First-principles data

Task: estimate the r2SCAN+rVV10 result for Ge3SeS5 (#157).
Answer: volume per atom 20.4 Å^3/atom

Task: estimate the r2SCAN+rVV10 result for Ba3Sb (#12).
Answer: volumetric mass density 4.45 g/cm^3, formation energy with respect to competing phases 36 meV per atom, energy of cohesion 3.17 eV atom⁻¹ and total DOS at the Fermi energy 0.35 per eV per atom

Q: What does r2SCAN+rVV10 give for Pb7Sb2F20 (#2) (remark: without LO-TO splitting)?
A: The ω_max(Γ) is 544 1/cm.

Task: estimate the r2SCAN+rVV10 result for LiAlSe2 (#122).
Answer: shear modulus 20 GPa and Young modulus 51 GPa

Q: What does r2SCAN give for WTc3 (#194)?
A: The net magnetization is 0.00 Bohr magnetons per atom.

Q: What does r2SCAN, from the optical spectrum give for Ti2N2F (I4/mmm)?
A: The Drude plasma energy ħω_p is 4.36 eV.

Task: estimate the AMSET without the carriers' screening of phonons (r2SCAN's bands fitted to HSE06's, with spin-orbit coupling) result for Bi2Nb3Te5 (#217) (temperature: 600, bands: hse06, carriers: holes, doping: 19).
Answer: p-type Seebeck coefficient S (10¹⁹ cm⁻³, 600 K, AMSET) 460 uV/K, peak thermoelectric power factor (PF) for holes calculated with AMSET at 600 K 86.7 μW/(cm K²), peak thermoelectric power factor (PF) for holes along the most favorable axis calculated with AMSET at 600 K 86.7 μW/(cm K²), p-type power factor anisotropy at 600 K (AMSET, best-axis peak over worst-axis value at the same doping) 1.0 and p-type zT_max at 600 K for an assumed κ_lat 2.17

Task: estimate the r2SCAN result for ordered CdTe0.5S0.5 (#115).
Answer: net magnetization 0.00 Bohr magnetons per atom

Task: estimate the r2SCAN result for CaLaCrO4F3 (#9).
Answer: formation energy from the elements -3.22 eV atom⁻¹

Task: estimate the r2SCAN result for the (0001) ScTaB4 surface (#191).
Answer: work function Φ 3.39 eV

Task: estimate the r2SCAN result for LuSc7O4 (R3m).
Answer: shear modulus 31 GPa and Young modulus 85 GPa

Task: estimate the r2SCAN+rVV10 result for WB2S4 (P3m1) (temperature: 300).
Answer: κ_L (avg., isotopically pure, 300 K, r2SCAN-BTE) 159.59 W/mK, four-phonon scattering rate of heat-carrying phonons normalized to their total rate at 300 K (Boltzmann equation, r2SCAN functional) 3.0 % and Λ_50 at 300 K (phonon BTE, r2SCAN) 260.8 nm